Simulation summary

amorphous InGaZnO4 (cooled at 270 K/ps), O atom (bonded to 4 In; to 3 In without the defect; 3.07 Å from the defect) at an O vacancy holding one H (charge +1; as H on metal; the missing O was bonded to 1 In, 1 Ga and 2 Zn; nearest metals Zn at 1.6 Å, In at 2.2 Å, Zn at 2.6 Å, Ga at 3.1 Å and In at 3.4 Å)
functional: HSE06 on r2SCAN geometries
remark: such values missed their lab check; a learned potential made the glass; includes a lasting rearrangement of the glass
quadrupole coupling C_Q of ¹⁷O: 3.25 MHz